Calculated properties

compound & space group & theory & result \\
\hline
C12H20Cl2PtS2 & P21/c & r2SCAN+rVV10 & nearest neighbours (C–H) 1.09 Å; nearest neighbours (C–S) 1.85 Å; nearest neighbours (Pt–S) 2.29 Å; nearest neighbours (Pt–Cl) 2.32 Å \\
Ta2Mn3Si & P63/mmc & DFT (r2SCAN) & nearest neighbours (Mn–Mn) 2.39 Å; nearest neighbours (Mn–Si) 2.43 Å; nearest neighbours (Ta–Mn) 2.81 Å \\
Fr2IrCl6 & Fm-3m & r2SCAN+rVV10 & electron effective mass 2.70 m_e \\
C28H18N6 & P-1 & r2SCAN+rVV10 & mean Bader charge (C) 0.20 e; mean Bader charge (H) 0.11 e; mean Bader charge (N) -1.29 e \\
La3Co4Al4 & I-43m & DFT (r2SCAN) & nearest neighbours (Co–Al) 2.40 Å; nearest neighbours (La–Al) 3.10 Å \\
WSr2NaO6 & P2_1/c & DFT (r2SCAN) & formation energy -2.56 eV/atom \\
Ca2TiTaO6 & P21/m & r2SCAN+U & field gradient Vzz (Ti) 4.22 ×10²¹ V/m²; field gradient's asymmetry (Ti) 0.49; quadrupole coupling size (Ti) 25.2 MHz; highest NQR line (Ti) 5.26 MHz; field gradient Vzz (Ta) 18.8 ×10²¹ V/m²; field gradient's asymmetry (Ta) 0.15 \\
InBa2AsO & P2_1/m & r2SCAN+rVV10 & energy above hull 71 meV/atom; cohesive energy 4.27 eV/atom; density 5.57 g/cm³ \\
SnAuPdLa & P6_3mc & DFT (r2SCAN) & calculated band gap with spin-orbit coupling 0.00 eV \\
Bi2Ba3O6 & P-1 & DFT (r2SCAN) & electrons per atom (filled shells, O 2p) 5.2; band centre from the valence band top (filled shells, O 2p) -1.53 eV \\
TlHoGeBr6 & P312 & r2SCAN+rVV10 & distance to the next valence band 0.99 eV \\
Cu5MgSc4 & P4/mmm & DFT (r2SCAN) & reflectance (450 nm) 34 %; reflectance (550 nm) 48 %; reflectance (633 nm) 53 %; reflectance (650 nm) 55 % \\
Cu4ZrSi2 & P4_2/mnm & DFT (r2SCAN) & absorption of a small sphere in water (400 to 700 nm) 15 μm²/μm³; absorption of a small sphere in water (700 to 1350 nm) 6.1 μm²/μm³ \\
Al9Co2Eu & P6/mmm & DFT (r2SCAN) & site moments (Eu) 6.92 μB \\
Ti5P3 & Pnma & DFT (r2SCAN) & plasma frequency 1.86 eV; rms Fermi velocity 1.88 ×10⁵ m/s; resistivity times mean free path 28.1 ×10⁻¹⁶ Ω m²; lowest plasma frequency 1.66 eV; highest plasma frequency 1.98 eV; resistivity times mean free path along best axis 23.5 ×10⁻¹⁶ Ω m² \\
ThLi2K2O4 & C2/m & DFT (r2SCAN) & hole mass (along b) 2.5 m_e; hole mass (at 3° from the normal to the bc plane) 3.3 m_e; hole mass (at 3° from c) 7.6 m_e \\